First-principles data

formula, symmetry, method, remark, result
Ag3InGa2Se6, I-4, HSE06 + SOC, -, intrinsic electrical conductivity in the a direction divided by the relaxation time at 600 K 2.7e-05 ×10¹⁸ per Ω m s; undoped electrical conductivity over relaxation time along the c axis at 600 K 2.9e-05 ×10¹⁸ per Ω m s
Ca3SnTe4 (calcium tin telluride), No. 123, r2SCAN + SOC, "The undoped crystal's own electrons and holes change the coefficient by 10 μV/K or more up to 10¹⁸ per cm³ at 900 K, and the second set's often at heavier doping and lower temperature too. Those values hang on the gap, and on giving electrons and holes the same relaxation time. r2SCAN usually makes a gap too narrow. HSE06 gives these bands a gap of 0.86 eV", "σ/τ (undoped, 300 K) 9.4e-06 ×10¹⁸ per Ω m s"
Ge3As2Te6, R-3m, r2SCAN + SOC, "The undoped crystal's own electrons and holes change the coefficient by 10 μV/K or more up to 10¹⁸ per cm³ at 300 K, up to 10¹⁹ at 600 K and up to 10²⁰ at 900 K, and the second set's often at heavier doping and lower temperature too. Those values hang on the gap, and on giving electrons and holes the same relaxation time. r2SCAN usually makes a gap too narrow", "σ/τ (undoped, 300 K) 0.22 ×10¹⁸ per Ω m s; σ/τ (undoped, 600 K) 2.7 ×10¹⁸ per Ω m s; σ/τ (undoped, 900 K) 8.7 ×10¹⁸ per Ω m s"
ordered HgGe0.5Si0.5As2, No. 82, HSE06 + SOC, -, intrinsic electrical conductivity in the a direction divided by the relaxation time at 300 K 0.054 ×10¹⁸ per Ω m s; intrinsic electrical conductivity in the a direction divided by the relaxation time at 600 K 0.41 ×10¹⁸ per Ω m s; intrinsic electrical conductivity in the a direction divided by the relaxation time at 900 K 1.1 ×10¹⁸ per Ω m s; undoped electrical conductivity over relaxation time along the c axis at 300 K 0.10 ×10¹⁸ per Ω m s; undoped electrical conductivity over relaxation time along the c axis at 600 K 0.64 ×10¹⁸ per Ω m s; undoped electrical conductivity over relaxation time along the c axis at 900 K 1.5 ×10¹⁸ per Ω m s
ordered W0.5Mo0.5Se0.5S1.5, No. 156, HSE06 + SOC, -, undoped electrical conductivity over relaxation time along the c axis at 600 K 5.4e-06 ×10¹⁸ per Ω m s; undoped electrical conductivity over relaxation time along the c axis at 900 K 0.00044 ×10¹⁸ per Ω m s
FLaTe, No. 194, HSE06 + SOC, -, intrinsic electrical conductivity in the a direction divided by the relaxation time at 600 K 5.1e-06 ×10¹⁸ per Ω m s; undoped electrical conductivity over relaxation time along the c axis at 600 K 4.7e-06 ×10¹⁸ per Ω m s
HgCd2O3 (mercury cadmium oxide), No. 44, HSE06 + SOC, -, undoped electrical conductivity over relaxation time along the c axis at 300 K 0.0092 ×10¹⁸ per Ω m s; undoped electrical conductivity over relaxation time along the c axis at 600 K 0.35 ×10¹⁸ per Ω m s; undoped electrical conductivity over relaxation time along the c axis at 900 K 1.4 ×10¹⁸ per Ω m s
AgBa2CuF2S2, No. 115, r2SCAN + SOC, -, intrinsic electrical conductivity in the a direction divided by the relaxation time at 900 K 6.8e-05 ×10¹⁸ per Ω m s; undoped electrical conductivity over relaxation time along the c axis at 900 K 3.5e-05 ×10¹⁸ per Ω m s
WSe2 (tungsten diselenide), No. 187, HSE06 + SOC, -, "σ/τ (undoped, 600 K) 7.4e-06 ×10¹⁸ per Ω m s"
CaIn2P2 (calcium indium phosphide), No. 166, HSE06 + SOC, -, "σ/τ (undoped, 900 K) 0.0072 ×10¹⁸ per Ω m s"
orthorhombic calcium metaplumbate, -, r2SCAN + SOC, "The undoped crystal's own electrons and holes change the coefficient by 10 μV/K or more up to 10¹⁸ per cm³ at 900 K, and the second set's often at heavier doping and lower temperature too. Those values hang on the gap, and on giving electrons and holes the same relaxation time. r2SCAN usually makes a gap too narrow. HSE06 gives these bands a gap of 1.70 eV", "intrinsic electrical conductivity in the a direction divided by the relaxation time at 600 K 6.4e-05 ×10¹⁸ per Ω m s; σ_b/τ (undoped, 600 K) 6.4e-05 ×10¹⁸ per Ω m s; undoped electrical conductivity over relaxation time along the c axis at 600 K 4.9e-05 ×10¹⁸ per Ω m s"
Ag4Bi2O5 (silver bismuth oxide), No. 52, r2SCAN + SOC, -, "intrinsic electrical conductivity in the a direction divided by the relaxation time at 900 K 2.6e-05 ×10¹⁸ per Ω m s; σ_b/τ (undoped, 900 K) 8.8e-05 ×10¹⁸ per Ω m s; undoped electrical conductivity over relaxation time along the c axis at 900 K 7.8e-05 ×10¹⁸ per Ω m s"
CuIn3P2Te2, No. 115, HSE06 + SOC, -, intrinsic electrical conductivity in the a direction divided by the relaxation time at 300 K 1.8e-06 ×10¹⁸ per Ω m s; undoped electrical conductivity over relaxation time along the c axis at 300 K 1.5e-06 ×10¹⁸ per Ω m s
perovskite calcium zirconium sulfide, No. 62, HSE06 + SOC, -, "σ/τ (undoped, 900 K) 3.1e-05 ×10¹⁸ per Ω m s"
Ti2FePtSb2, I-42d, HSE06 + SOC, -, intrinsic electrical conductivity in the a direction divided by the relaxation time at 900 K 0.0013 ×10¹⁸ per Ω m s; undoped electrical conductivity over relaxation time along the c axis at 900 K 0.00066 ×10¹⁸ per Ω m s
NSbSr4Te, No. 63, r2SCAN + SOC, "The undoped crystal's own electrons and holes change the coefficient by 10 μV/K or more up to 10¹⁹ per cm³ at 900 K, and the second set's often at heavier doping and lower temperature too. Those values hang on the gap, and on giving electrons and holes the same relaxation time. r2SCAN usually makes a gap too narrow. HSE06 gives these bands a gap of 1.09 eV", "σ/τ (undoped, 300 K) 1.6e-06 ×10¹⁸ per Ω m s"
Na3AuO2 (sodium gold oxide), No. 136, r2SCAN + SOC, "The holes are so heavy that they may hop rather than move in bands, which the calculation assumes", "σ/τ (undoped, 900 K) 5.3e-05 ×10¹⁸ per Ω m s"
Sr3GeO, Pnma, HSE06 + SOC, -, "σ_b/τ (undoped, 300 K) 1.7e-06 ×10¹⁸ per Ω m s"
Se5Te, No. 5, HSE06 + SOC, -, "σ/τ (undoped, 600 K) 3.5e-05 ×10¹⁸ per Ω m s"
Cu3GaAl2Se6 (copper gallium aluminum selenide), No. 5, HSE06 + SOC, -, "σ/τ (undoped, 900 K) 4.1e-05 ×10¹⁸ per Ω m s"
ZrS3, Cmcm, r2SCAN + SOC, "The undoped crystal's own electrons and holes change the coefficient by 10 μV/K or more up to 10¹⁸ per cm³ at 900 K, and the second set's often at heavier doping and lower temperature too. Those values hang on the gap, and on giving electrons and holes the same relaxation time. r2SCAN usually makes a gap too narrow. HSE06 gives these bands a gap of 1.82 eV", "intrinsic electrical conductivity in the a direction divided by the relaxation time at 600 K 2.1e-05 ×10¹⁸ per Ω m s; σ_b/τ (undoped, 600 K) 4.5e-06 ×10¹⁸ per Ω m s; undoped electrical conductivity over relaxation time along the c axis at 600 K 7.5e-05 ×10¹⁸ per Ω m s"
c-titanium disulfide, -, HSE06 + SOC, -, "σ/τ (undoped, 300 K) 0.023 ×10¹⁸ per Ω m s; σ/τ (undoped, 600 K) 0.49 ×10¹⁸ per Ω m s; σ/τ (undoped, 900 K) 1.8 ×10¹⁸ per Ω m s"
BrIn5S5, No. 31, r2SCAN + SOC, -, "σ/τ (undoped, 600 K) 1.4e-05 ×10¹⁸ per Ω m s"
Zr-Fe-Pd-Bi compound Zr2FePdBi2, No. 122, HSE06 + SOC, -, intrinsic electrical conductivity in the a direction divided by the relaxation time at 600 K 0.00077 ×10¹⁸ per Ω m s; intrinsic electrical conductivity in the a direction divided by the relaxation time at 900 K 0.037 ×10¹⁸ per Ω m s; undoped electrical conductivity over relaxation time along the c axis at 600 K 0.00033 ×10¹⁸ per Ω m s; undoped electrical conductivity over relaxation time along the c axis at 900 K 0.015 ×10¹⁸ per Ω m s
MoCr2Si6 (molybdenum chromium silicide), No. 21, HSE06 + SOC, -, "intrinsic electrical conductivity in the a direction divided by the relaxation time at 600 K 0.00020 ×10¹⁸ per Ω m s; intrinsic electrical conductivity in the a direction divided by the relaxation time at 900 K 0.013 ×10¹⁸ per Ω m s; σ_b/τ (undoped, 600 K) 0.00017 ×10¹⁸ per Ω m s; σ_b/τ (undoped, 900 K) 0.011 ×10¹⁸ per Ω m s; undoped electrical conductivity over relaxation time along the c axis at 600 K 0.00018 ×10¹⁸ per Ω m s; undoped electrical conductivity over relaxation time along the c axis at 900 K 0.014 ×10¹⁸ per Ω m s"
Bi2OS2, No. 129, r2SCAN + SOC, "The undoped crystal's own electrons and holes change the coefficient by 10 μV/K or more up to 10¹⁸ per cm³ at 600 K and up to 10¹⁹ at 900 K, and the second set's often at heavier doping and lower temperature too. Those values, of which some even have their sign reversed, hang on the gap, and on giving electrons and holes the same relaxation time. r2SCAN usually makes a gap too narrow. HSE06 gives these bands a gap of 0.64 eV", "σ/τ (undoped, 900 K) 1.0 ×10¹⁸ per Ω m s"
CuLa3S7Si, No. 173, r2SCAN + SOC, -, intrinsic electrical conductivity in the a direction divided by the relaxation time at 900 K 2.4e-05 ×10¹⁸ per Ω m s; undoped electrical conductivity over relaxation time along the c axis at 900 K 5.9e-05 ×10¹⁸ per Ω m s
ClLaTe, No. 129, r2SCAN + SOC, "The undoped crystal's own electrons and holes change the coefficient by 10 μV/K or more up to 10¹⁹ per cm³ at 900 K, and the second set's often at heavier doping and lower temperature too. Those values hang on the gap, and on giving electrons and holes the same relaxation time. r2SCAN usually makes a gap too narrow. HSE06 gives these bands a gap of 0.89 eV", "σ/τ (undoped, 300 K) 1.8e-06 ×10¹⁸ per Ω m s"
Cd4OS3, No. 31, HSE06 + SOC, -, "intrinsic electrical conductivity in the a direction divided by the relaxation time at 900 K 0.00011 ×10¹⁸ per Ω m s; σ_b/τ (undoped, 900 K) 0.00011 ×10¹⁸ per Ω m s; undoped electrical conductivity over relaxation time along the c axis at 900 K 0.00012 ×10¹⁸ per Ω m s"
Ba2ZnHfS5 (barium zinc hafnium sulfide), No. 36, r2SCAN + SOC, "The undoped crystal's own electrons and holes change the coefficient by 10 μV/K or more up to 10¹⁸ per cm³ at 900 K, and the second set's often at heavier doping and lower temperature too. Those values hang on the gap, and on giving electrons and holes the same relaxation time. r2SCAN usually makes a gap too narrow. HSE06 gives these bands a gap of 1.90 eV", "intrinsic electrical conductivity in the a direction divided by the relaxation time at 600 K 3e-05 ×10¹⁸ per Ω m s; σ_b/τ (undoped, 600 K) 3.1e-06 ×10¹⁸ per Ω m s; undoped electrical conductivity over relaxation time along the c axis at 600 K 9.9e-06 ×10¹⁸ per Ω m s"
As2Ge3P, No. 12, r2SCAN + SOC, "The undoped crystal's own electrons and holes change the coefficient by 10 μV/K or more up to 10¹⁸ per cm³ at 600 K and up to 10¹⁹ at 900 K, and the second set's often at heavier doping and lower temperature too. Those values hang on the gap, and on giving electrons and holes the same relaxation time. r2SCAN usually makes a gap too narrow. HSE06 gives these bands a gap of 0.98 eV", "σ/τ (undoped, 300 K) 6.1e-06 ×10¹⁸ per Ω m s"
BaCa2BiAs (barium calcium bismuth arsenide), No. 99, HSE06 + SOC, -, intrinsic electrical conductivity in the a direction divided by the relaxation time at 900 K 0.0012 ×10¹⁸ per Ω m s; undoped electrical conductivity over relaxation time along the c axis at 900 K 0.00074 ×10¹⁸ per Ω m s